Within HSE06 ΔSCF on r2SCAN+rVV10 geometries, a C atom (in a molecule with no bond to the surface; bonded to 2 H, O and C) of intact adsorbed EtOH on α-cristobalite SiO2(101) surface with 2.4 OSi(CH3)3 and 2.4 OH groups per nm² (0.61 nm⁻² coverage) (remark: its lab check passed, but had no case like this; one of several forms of this termination) is found to have a C 1s core-electron binding energy (CEBE) from the adsorbate-free substrate's vacuum level on a scale anchored to one measured line of 291.27 eV.